{"formula": "La3Ru7", "sg": "P-6", "xc": "r²SCAN", "density [g/cm³]": 9.13, "energy above competing phases [meV/atom]": 77, "cohesive energy [eV/atom]": 5.66, "states at Fermi level [per eV per atom]": 0.73}
{"formula": "Pa2OsAl3", "sg": "P63/mmc", "xc": "r²SCAN", "density [g/cm³]": 10.87, "cohesive energy [eV/atom]": 5.72, "states at Fermi level [per eV per atom]": 0.719}